We ran r2SCAN on L21 Ni$_{2}$MnGa and found that its near-Fermi-level density of states (DOS, window half-width ≈ 0.2 eV) is 0.695 states/eV per atom, its average v$_{F}$ is 4.253 10⁵ m/s, its spin polarisation of the electronic states near the Fermi level is -50.16 % and its maximum local spin moment is 3.748 μB. Measurements on it find an ordered moment of 3.86 μB (L2_1, for Mn).

We ran PBEsol on Ni3Ag3Sn2 in Amm2 and found that its near-Fermi-level density of states (DOS, window half-width ≈ 0.2 eV) is 0.559 states/eV per atom.

We ran PBE on B2 MnNi in Pm$\bar{3}$m, no. 221 and found that its near-Fermi-level density of states (DOS, window half-width ≈ 0.2 eV) is 0.758 states/eV per atom, its average v$_{F}$ is 3.590 10⁵ m/s, its spin polarisation of the electronic states near the Fermi level is -57.98 %, its Hill shear modulus is 38.14 GPa, its VRH Young's modulus is 105.4 GPa and its elastic tensor component C$_{11}$ is 154.3 GPa.

We ran PBE on a sheet of NiO (biaxially strained in plane by -1.5%) and found that its near-Fermi-level density of states (DOS, window half-width ≈ 0.2 eV) is 0.707 states/eV per atom, its spin polarisation of the electronic states near the Fermi level is -33.22 % and its maximum local spin moment is 0.814 μB.

We ran PBEsol on TaRuCo2 in P4/mmm and found that its near-Fermi-level density of states (DOS, window half-width ≈ 0.2 eV) is 1.028 states/eV per atom, its average v$_{F}$ is 3.263 10⁵ m/s, its Hill shear modulus is 140.4 GPa, its VRH Young's modulus is 361.5 GPa, its elastic tensor component C$_{11}$ is 403.9 GPa and its elastic tensor component C$_{12}$ is 257.2 GPa.

When InAuNiSn in P3m1, no. 156 is calculated with PBEsol, the near-Fermi-level density of states (DOS, window half-width ≈ 0.2 eV) is 0.531 states/eV per atom and the average v$_{F}$ is 7.310 10⁵ m/s.

When a sheet of VSnSe4 is calculated with WC, the near-Fermi-level density of states (DOS, window half-width ≈ 0.2 eV) is 0.469 states/eV per atom, the spin polarisation of the electronic states near the Fermi level is 49.13 % and the maximum local spin moment is 0.812 μB.

When ordered NbMoSe$_{2.5}$S$_{0.5}$ in Pm, no. 6 (+2.4% (001) biaxial strain) is calculated with vdW-DF-cx (remark: doubtful: the average over energy may be far from the value at the Fermi level itself, and can even change the other way), the near-Fermi-level density of states (DOS, window half-width ≈ 0.2 eV) is 0.417 states/eV per atom.

We ran PBEsol on a sheet of TaWMoS$_{6}$ and found that its near-Fermi-level density of states (DOS, window half-width ≈ 0.2 eV) is 0.336 states/eV per atom.

When TaSiC$_{2}$ in Pmm2, no. 25 is calculated with r2SCAN, the near-Fermi-level density of states (DOS, window half-width ≈ 0.2 eV) is 0.312 states/eV per atom.

We ran PBEsol on TiPtIr2Si4 in Pm (-1.5% uniaxial strain along [001]) and found that its near-Fermi-level density of states (DOS, window half-width ≈ 0.2 eV) is 0.422 states/eV per atom, its E(ε) − E(0) is 1.663 meV atom⁻¹ and its longitudinal stress in uniaxial tension (+) or compression (−) is -2.408 GPa.

We ran LAK on CuWO3 in Pm-3m and found that its near-Fermi-level density of states (DOS, window half-width ≈ 0.2 eV) is 0.229 states/eV per atom.

We ran PBE on CoZrP$_{2}$ in P4/nmm, no. 129 (uniaxially strained by +1% along [001]) and found that its near-Fermi-level density of states (DOS, window half-width ≈ 0.2 eV) is 0.625 states/eV per atom, its E(ε) − E(0) is 0.859 meV atom⁻¹ and its longitudinal stress in uniaxial tension (+) or compression (−) is 2.101 GPa.

We ran WC on Al2Cu in P-3m1 (-1% biaxial strain in the (0001) plane) and found that its near-Fermi-level density of states (DOS, window half-width ≈ 0.2 eV) is 0.221 states/eV per atom, its average v$_{F}$ is 10.79 10⁵ m/s, its E(ε) − E(0) is 1.833 meV atom⁻¹ and its direction-averaged in-plane stress σ$_{ip}$ (positive for tension) is -2.035 GPa.

We ran LDA (VWN) on VNiSi in F-43m and found that its near-Fermi-level density of states (DOS, window half-width ≈ 0.2 eV) is 1.389 states/eV per atom, its average v$_{F}$ is 1.448 10⁵ m/s, its spin polarisation of the electronic states near the Fermi level is 71.21 % and its maximum local spin moment is 0.627 μB.

When TaMo$_{3}$CN in Cm, no. 8 (+1.5% (001) biaxial strain) is calculated with PBEsol, the near-Fermi-level density of states (DOS, window half-width ≈ 0.2 eV) is 0.572 states/eV per atom, the E(ε) − E(0) is 7.357 meV atom⁻¹ and the direction-averaged in-plane stress σ$_{ip}$ (positive for tension) is 6.287 GPa.

When Na$_{3}$Sb in Pmm2, no. 25 (pressurized to 4 GPa) is calculated with WC (remark: doubtful), the near-Fermi-level density of states (DOS, window half-width ≈ 0.2 eV) is 0.197 states/eV per atom and the average v$_{F}$ is 7.428 10⁵ m/s.

We ran PBE on bcc Fe (+1% (001) biaxial strain) and found that its near-Fermi-level density of states (DOS, window half-width ≈ 0.2 eV) is 0.975 states/eV per atom, its average v$_{F}$ is 3.891 10⁵ m/s, its spin polarisation of the electronic states near the Fermi level is 45.15 %, its maximum local spin moment is 2.212 μB, its E(ε) − E(0) is 1.648 meV atom⁻¹ and its direction-averaged in-plane stress σ$_{ip}$ (positive for tension) is 2.646 GPa. Experiment gives unstrained Fe (bcc, Im-3m) an ordered moment of 2.2 μB (for Fe, 0 K, neutron diffraction).

We ran optB88-vdW on Fe$_{2}$Si in P6$_{3}$/mmc, no. 194 (pressurized to 3 GPa) and found that its near-Fermi-level density of states (DOS, window half-width ≈ 0.2 eV) is 1.053 states/eV per atom, its spin polarisation of the electronic states near the Fermi level is -37.18 % and its maximum local spin moment is 1.997 μB.

We ran r2SCAN on TaNbCN in P3m1, no. 156 (uniaxially strained by +2.4% along [0001]) and found that its near-Fermi-level density of states (DOS, window half-width ≈ 0.2 eV) is 0.522 states/eV per atom, its average v$_{F}$ is 3.735 10⁵ m/s, its E(ε) − E(0) is 15.00 meV atom⁻¹ and its longitudinal stress in uniaxial tension (+) or compression (−) is 17.64 GPa.

We ran PBEsol on Al2RuFeO6 in R3 (+2.25% biaxial strain in the (0001) plane) (remark: doubtful) and found that its near-Fermi-level density of states (DOS, window half-width ≈ 0.2 eV) is 0.777 states/eV per atom, its spin polarisation of the electronic states near the Fermi level is -4.08 %, its maximum local spin moment is 3.531 μB, its E(ε) − E(0) is 10.97 meV atom⁻¹ and its direction-averaged in-plane stress σ$_{ip}$ (positive for tension) is 8.563 GPa.

We ran r2SCAN on Na$_{2}$LaBiSb in P4/nmm, no. 129 (remark: doubtful) and found that its near-Fermi-level density of states (DOS, window half-width ≈ 0.2 eV) is 0.140 states/eV per atom.

When RuPdNi2Ge4 in Pm (-1.5% biaxial strain in the (001) plane) is calculated with LDA, the near-Fermi-level density of states (DOS, window half-width ≈ 0.2 eV) is 0.301 states/eV per atom.

We ran LDA on Y$_{3}$InP$_{4}$ in Pm$\bar{3}$m, no. 221 and found that its near-Fermi-level density of states (DOS, window half-width ≈ 0.2 eV) is 0.231 states/eV per atom, its Hill shear modulus is 51.74 GPa, its VRH Young's modulus is 130.9 GPa, its elastic tensor component C$_{11}$ is 212.1 GPa, its elastic tensor component C$_{12}$ is 33.43 GPa and its elastic tensor component C$_{44}$ is 35.30 GPa.

We ran PBEsol on NbO$_{2}$ in Fm$\bar{3}$m, no. 225 (pressurized to 6 GPa) and found that its near-Fermi-level density of states (DOS, window half-width ≈ 0.2 eV) is 1.121 states/eV per atom and its average v$_{F}$ is 1.970 10⁵ m/s.

When Cu (pressurized to 9 GPa) is calculated with LDA, the near-Fermi-level density of states (DOS, window half-width ≈ 0.2 eV) is 0.277 states/eV per atom, the average v$_{F}$ is 11.48 10⁵ m/s and the ΔH relative to the hexagonal close-packed structure is -12.00 meV atom⁻¹.

We ran PBE on L12 Pt3Ga in Pm-3m and found that its near-Fermi-level density of states (DOS, window half-width ≈ 0.2 eV) is 0.633 states/eV per atom and its average v$_{F}$ is 3.535 10⁵ m/s.

When Pt$_{6}$HgSn in R$\bar{3}$m, no. 166 is calculated with PBE, the near-Fermi-level density of states (DOS, window half-width ≈ 0.2 eV) is 0.526 states/eV per atom.

We ran LAK on PbGe2 in P-3m1 and found that its near-Fermi-level density of states (DOS, window half-width ≈ 0.2 eV) is 0.136 states/eV per atom.

We ran WC on Mn$_{6}$AgZnN$_{2}$ in P4/mmm, no. 123 and found that its near-Fermi-level density of states (DOS, window half-width ≈ 0.2 eV) is 0.796 states/eV per atom, its spin polarisation of the electronic states near the Fermi level is -22.97 % and its maximum local spin moment is 2.779 μB.

We ran PBEsol on MnAl in Pm$\bar{3}$m, no. 221 and found that its near-Fermi-level density of states (DOS, window half-width ≈ 0.2 eV) is 0.998 states/eV per atom, its average v$_{F}$ is 2.685 10⁵ m/s, its spin polarisation of the electronic states near the Fermi level is -81.89 % and its maximum local spin moment is 1.806 μB. In the lab, MnAl (τ, P4/mmm) shows an ordered moment of 1.94 μB (for Mn).

When Ru2GeSi in P4/mmm (-1% biaxial strain in the (110) plane) is calculated with r2SCAN, the near-Fermi-level density of states (DOS, window half-width ≈ 0.2 eV) is 0.148 states/eV per atom, the E(ε) − E(0) is 3.379 meV atom⁻¹ and the direction-averaged in-plane stress σ$_{ip}$ (positive for tension) is -4.033 GPa.